{"compound": "HfZrCo4", "space_group": "F-43m", "system": "double counting: fixed, kelvin: 600", "method": "PBEsol+DMFT at 600 K with a fixed double counting, paramagnetic", "paramagnet's gap by DMFT [eV]": 0.0, "mass enhancement by DMFT": 1.5, "electronic heat capacity coefficient γ by DMFT, per formula unit [mJ/(mol K²)]": 30.0, "paramagnet's largest lasting local moment along one axis by DMFT [μB]": 0.3, "largest instantaneous local moment along one axis by DMFT [μB]": 1.49}
{"compound": "WCoB", "space_group": "Pnma", "system": "double counting: fixed, kelvin: 600", "method": "PBEsol+DMFT at 600 K with a fixed double counting, paramagnetic", "paramagnet's gap by DMFT [eV]": 0.0, "mass enhancement by DMFT": 1.2, "electronic heat capacity coefficient γ by DMFT, per formula unit [mJ/(mol K²)]": 1.8, "paramagnet's largest lasting local moment along one axis by DMFT [μB]": 0.1, "largest instantaneous local moment along one axis by DMFT [μB]": 1.44}
{"compound": "MoF3", "space_group": "R-3c", "system": "double counting: following, kelvin: 600", "method": "PBEsol+DMFT at 600 K, paramagnetic", "paramagnet's gap by DMFT [eV]": 3.5, "paramagnet's largest lasting local moment along one axis by DMFT [μB]": 2.9, "largest instantaneous local moment along one axis by DMFT [μB]": 2.97}
{"compound": "Ti3Fe2H2", "space_group": "I4/mmm", "system": "double counting: fixed, kelvin: 600", "method": "PBEsol+DMFT at 600 K with a fixed double counting, paramagnetic", "paramagnet's gap by DMFT [eV]": 0.0, "mass enhancement by DMFT": 1.2, "electronic heat capacity coefficient γ by DMFT, per formula unit [mJ/(mol K²)]": 3.4, "paramagnet's largest lasting local moment along one axis by DMFT [μB]": 0.0, "largest instantaneous local moment along one axis by DMFT [μB]": 1.69}
{"compound": "cubic perovskite SrCrO3", "space_group": "Pm-3m", "system": "double counting: following, kelvin: 600", "method": "PBEsol+DMFT at 600 K, paramagnetic", "paramagnet's gap by DMFT [eV]": 0.0, "mass enhancement by DMFT": 3.2, "electronic heat capacity coefficient γ by DMFT, per formula unit [mJ/(mol K²)]": 24.4, "paramagnet's largest lasting local moment along one axis by DMFT [μB]": 1.6, "largest instantaneous local moment along one axis by DMFT [μB]": 2.25}
{"compound": "Ni2H", "space_group": "P-3m1", "system": "double counting: fixed, kelvin: 600", "method": "PBEsol+DMFT at 600 K with a fixed double counting, paramagnetic", "paramagnet's gap by DMFT [eV]": 0.0, "mass enhancement by DMFT": 1.9, "electronic heat capacity coefficient γ by DMFT, per formula unit [mJ/(mol K²)]": 16.3, "paramagnet's largest lasting local moment along one axis by DMFT [μB]": 0.2, "largest instantaneous local moment along one axis by DMFT [μB]": 1.01}
{"compound": "KFeO3", "space_group": "Fd-3m", "system": "double counting: following, kelvin: 600", "method": "PBEsol+DMFT at 600 K with no U on the anions, paramagnetic", "paramagnet's gap by DMFT [eV]": 0.5, "paramagnet's largest lasting local moment along one axis by DMFT [μB]": 2.6, "largest instantaneous local moment along one axis by DMFT [μB]": 2.91}
{"compound": "La2AlVO6", "space_group": "P21/c", "system": "double counting: following, kelvin: 1200", "method": "PBEsol+DMFT at 1200 K, paramagnetic", "paramagnet's gap by DMFT [eV]": 0.4, "paramagnet's largest lasting local moment along one axis by DMFT [μB]": 1.9, "largest instantaneous local moment along one axis by DMFT [μB]": 2.11}